Crystal, Case, Method, Remark, Energy relative to 0.75 rock-salt SrO + 0.25 rock-salt BaO [meV per formula unit]
a (110) superlattice of rock-salt SrO and BaO, "3 and 1 cation planes in turn, stress-free", r2SCAN+rVV10, not checked against measurements, 52.6